Computed values

Q: What does PBEsol ΔSCF on HSE06 geometries give for an O atom (bonded to 2 Al at 1.71 to 2.11 Å and 1 Ga at 1.85 Å; 1.5 Å from the defect's centre; 0.9 Å into the amorphous Al2O3 from the interface) at an O vacancy (charge +2; at the interface) in a stack of Al2O3 on cation-terminated In0.5Ga0.5As(001) (remark: atoms' shifts narrowly missed their lab check; one small model of the interface; the alloy is an ordered stand-in)?
A: The ΔBE (O 1s, same atom, with defect minus without) is 0.57 eV, the O 1s chemical shift due to initial-state effects, relative to the same atom in the defect-free system is 1.24 eV and the final-state contribution to the O 1s core-level shift relative to the same atom without the defect is -0.67 eV.